Computed values

Q: What does r²SCAN give for intermetallic NiPt$_{8}$Al$_{2}$ (space group C2/m, #12)?
A: The NN Pt–Al separation is 2.55 Å and the NN Ni–Pt separation is 2.59 Å.

Q: What does r²SCAN give for Chevrel phase LiMo$_{6}$S$_{8}$?
A: The NN Li–S separation is 2.41 Å and the NN Mo–S separation is 2.42 Å.

Q: What does r²SCAN give for intermetallic CaLaPd$_{4}$Ga$_{2}$ (space group P$\bar{6}$m2, #187)?
A: The NN Pd–Ga separation is 2.60 Å, the NN Ca–Pd separation is 3.00 Å and the NN La–Pd separation is 3.06 Å.

Q: What does r2SCAN+rVV10 give for La$_{6}$S$_{2}$SeTe$_{3}$ (space group C2/m, #12)?
A: The NN La–S separation is 2.93 Å, the NN La–Se separation is 3.00 Å and the NN La–Te separation is 3.22 Å.

Task: estimate the r²SCAN result for BiTiSe2 (space group C2/c).
Answer: NN Ti–Se separation 2.55 Å and NN Bi–Se separation 2.97 Å

Q: What does r²SCAN give for intermetallic La$_{2}$MgPt$_{3}$Sn$_{4}$ (space group P$\bar{4}$m2, #115)?
A: The NN Pt–Sn separation is 2.63 Å, the NN Mg–Sn separation is 2.77 Å and the NN La–Sn separation is 3.44 Å.

Q: What does r²SCAN give for intermetallic Zr$_{2}$Zn$_{2}$Ga (space group C2/m, #12)?
A: The NN Zn–Ga separation is 2.45 Å and the NN Zr–Zn separation is 2.78 Å.

Task: estimate the r²SCAN result for BaHf$_{2}$CuAs$_{4}$ (barium hafnium copper arsenide) (space group Cmcm, #63).
Answer: NN Cu–As separation 2.36 Å, NN Hf–As separation 2.68 Å and NN Ba–As separation 3.17 Å

Task: estimate the r²SCAN result for Sr$_{6}$Mg$_{7}$H$_{26}$ (strontium magnesium hydride) (space group C2/m, #12).
Answer: NN Mg–H separation 1.87 Å and NN Sr–H separation 2.43 Å

Task: estimate the r²SCAN result for Hf$_{2}$PtSi$_{2}$ (hafnium platinum silicide) (space group P4/mbm, #127).
Answer: nearest-neighbour spacing d(Si–Si) 2.33 Å, NN Pt–Si separation 2.49 Å and NN Hf–Si separation 2.70 Å

Q: What does r²SCAN give for double perovskite CuIrLa$_{2}$O$_{6}$ (space group P$\bar{1}$, #2)?
A: The NN Cu–O separation is 1.98 Å, the NN Ir–O separation is 2.00 Å and the NN La–O separation is 2.41 Å.

Q: What does r2SCAN+rVV10 give for C$_{18}$H$_{10}$BrFNNiS$_{10}$ (space group P1, #1)?
A: The NN Ni–S separation is 2.14 Å.